CsAgF6 (space group R-3) | r2SCANh | theoretical least direct gap: 3.33 eV | density: 4.21 g/cm³ | energy above competing phases: -30 meV/atom
CsGaTe2 (space group P6_3mc) | r2SCANh | theoretical least direct gap: 1.77 eV | theoretical band gap with spin-orbit coupling: 1.51 eV | density: 4.38 g/cm³ | energy above competing phases: 129 meV/atom
Cu2ZrO4 (space group I41/a) | HSE06 | theoretical least direct gap: 3.52 eV | theoretical band gap with spin-orbit coupling: 2.72 eV | density: 6.60 g/cm³ | energy above competing phases: 47 meV/atom
Cu2O6TiZr (space group C2/c) | r2SCAN | theoretical least direct gap: 1.33 eV
zeolite Li-ABW (LiAlSiO4·H2O) | HSE06 | theoretical least direct gap: 6.73 eV
Na3(ClO4)(O2) (space group P-42m) | HSE06 | theoretical least direct gap: 3.20 eV
antimony pentoxide (space group C2/c) | r2SCANh | theoretical least direct gap: 2.34 eV | density: 6.74 g/cm³ | energy above competing phases: -129 meV/atom; vs observed: density 6.7 g/cm³
Ba5O13Re2Ti2 (space group Cmcm) | HSE06 | theoretical least direct gap: 1.20 eV
GaO8SbTi2 (space group Immm) | r2SCANh | theoretical least direct gap: 3.01 eV | theoretical band gap with spin-orbit coupling: 3.01 eV | density: 5.47 g/cm³ | energy above competing phases: -1 meV/atom
sulfur (space group R-3) | rev-vdW-DF2 | theoretical least direct gap: 1.99 eV
Nb2V4O9 (space group Cc) | HSE06 | theoretical least direct gap: 1.20 eV | density: 5.45 g/cm³ | energy above competing phases: 70 meV/atom
Mn3O9Si2 (space group Cm) | r2SCAN+U+rVV10 | theoretical least direct gap: 1.73 eV